compound  symmetry  case  functional  remark  energy of substitution [eV]
In4AuBa2Ge3  C222  point defect Sb_Ge (4-fold site), 1 in 9  PET-OMAD-S (machine-learned potential)  -  0.0
Ga2Zn2MgBa  P-3m1  point defect Li_Zn, 1 in 18  r²SCAN+SOC  -  0.1
MgB4  Pnma  Cu substituting for Mg, 1 in 8  LDA  doubtful: it includes the strain energy of another functional's geometry  1.8
Mo13Nb3  Amm2  point defect Re_Mo (site 6 of 7), 1 in 26  HSE06  -  -0.3
Al2Ga4P3As3  Pm  point defect Sn_Al (next to 2 As and 2 P), 1 in 4  LDA  doubtful: it includes the strain energy of another functional's geometry  1.8
Ag2Au  P-62m  point defect Cu_Au (site 1 of 2), 1 in 9  r²SCAN-L  doubtful: it includes the strain energy of another functional's geometry  0.4
calcium orthostannate (Ca2SnO4)  Pbam  point defect Sc_Sn, 1 in 4  PET-OMat-S+D3(BJ) (machine-learned potential)  -  -2.5
CuRb4Si2O7  P-1  point defect N_O (site 3 of 4), 1 in 14  r²SCAN+D4  -  5.4
ordered Zr0.5Ti0.5Se2  P2/m  point defect Ge_Se (next to 2 Ti and 1 Zr), 1 in 16  MACE-MPA-0 (machine-learned potential)  doubtful: it includes the strain energy of another functional's geometry  2.4
Al2Cu2Ca  I4/mmm  point defect Ga_Al, 1 in 10  r²SCAN+D3(BJ)  -  -0.1
chalcopyrite CuBS2  -  point defect Fe_Cu, 1 in 8  PET-OMat-S (machine-learned potential)  -  1.1
ordered Ga0.2Al0.8P0.8As0.2  I-4  point defect Sb_P, 1 in 16  r²SCAN+D3(BJ)-ATM+SOC  doubtful: it includes the strain energy of another functional's geometry  1.3
W2MgO6  Pmn21  point defect Ca_Mg, 1 in 4  r²SCAN+SOC  doubtful: it includes the strain energy of another functional's geometry  -1.6
Cd3HgS3Se  R3m  Ga substituting for Hg, 1 in 4  MACE-MPA-0 (machine-learned potential)  -  -0.8
GaY2Si2  P4/mbm  point defect Cu_Ga, 1 in 6  HSE06  doubtful  0.0
ordered Hf0.5Zr0.5CuSn2  P4mm  point defect Y_Zr, 1 in 4  rVV10  doubtful: it includes the strain energy of another functional's geometry  -0.6